r2SCAN run on Ca2Sc4SiS5 (P2/m) finished: energy width of the hyperbolic regime = 0.42 eV, metric chroma (C*) = 4, color coordinate L* = 56, a* = 2, colour coordinate b* = 3, smallest principal value of ħω_p = 1.74 eV
r2SCAN run on Y9Sn4Se10 (Cm) finished: energy width of the hyperbolic regime = 0.79 eV, metric chroma (C*) = 2, color coordinate L* = 58, a* = -2, colour coordinate b* = 1, smallest principal value of ħω_p = 0.08 eV
r2SCAN run on BaY3Te4 (R-3m) finished: energy width of the hyperbolic regime = 0.00 eV, metric chroma (C*) = 22, color coordinate L* = 42, a* = 20, colour coordinate b* = -9, smallest principal value of ħω_p = 3.24 eV
r2SCAN run on Hf3C2Cl2 (R-3m) finished: energy width of the hyperbolic regime = 1.08 eV, metric chroma (C*) = 9, color coordinate L* = 63, a* = -2, colour coordinate b* = 9, smallest principal value of ħω_p = 0.38 eV
r2SCAN run on NaBi3 (Cmmm) finished: energy width of the hyperbolic regime = 0.00 eV, metric chroma (C*) = 1, color coordinate L* = 86, a* = 0.00, colour coordinate b* = -1, smallest principal value of ħω_p = 3.27 eV
r2SCAN run on Zr2CCl2 (P-3m1) finished: energy width of the hyperbolic regime = 1.10 eV, metric chroma (C*) = 20, color coordinate L* = 63, a* = 13, colour coordinate b* = 16, smallest principal value of ħω_p = 0.19 eV
r2SCAN+rVV10 run on K2In2BiSb (C2/m) finished: energy width of the hyperbolic regime = 0.00 eV, metric chroma (C*) = 2, color coordinate L* = 71, a* = -1, colour coordinate b* = -2, integrated solar absorptance A_sol of an optically flat surface = 59 %
r2SCAN+rVV10 run on PrNdTe2 (R3m) finished: energy width of the hyperbolic regime = 0.00 eV, metric chroma (C*) = 17, color coordinate L* = 55, a* = 17, colour coordinate b* = 4, smallest principal value of ħω_p = 1.59 eV